Calculated properties

According to r2SCAN, an In atom (bonded to 6 O; to 5 O without the defect; 3.99 Å from the defect) at an O vacancy (charge +2; the missing O was bonded to 2 In and 2 Zn; nearest metals In at 2.0 Å, Zn at 2.5 Å, In at 2.6 Å, Zn at 3.1 Å and Zn at 3.3 Å) in InGaZnO$_{4}$ in a low-density amorphous state at 5.53 g/cm³ (remark: not checked against measurements; a learned potential made the glass; includes a lasting rearrangement of the glass; without the cell's charged background, about 0.2 eV higher per unit of positive charge; with the core hole its sign may differ) has an initial-state In 1s core-level shift (CLS) from the mean In binding energy in the defect-free film of 0.39 eV and an initial-state In 1s core-level shift (CLS) from the same atom's binding energy in the pristine structure of -0.39 eV.